With r2SCAN meta-GGA, we obtain for Y₃Ni₇B₂ in R3̄m an interband part of Im ε(ω) at a photon energy of 3 eV of 13 and an interband part of Im ε(ω) at a photon energy of 5 eV of 7.3.

With r2SCAN meta-GGA, we obtain for SrRhPdAs₂ in I4̄m2 a ΔHf of -0.8 eV per atom.

Calculations on BaAg₆F₁₂ in R3̄m with r2SCAN meta-GGA yield an effective hole mass parallel to the ab plane of 0.65 m₀ and a hole effective mass along the c axis of 44 m₀.

Calculations on Ca₂ScRh₄As₃ in P4̄m2 with r2SCAN meta-GGA yield a reflectance at a wavelength of 450 nm of 45 %, a reflectance at a wavelength of 550 nm of 44 %, a reflectance at a wavelength of 633 nm of 48 % and a reflectance at a wavelength of 650 nm of 47 %.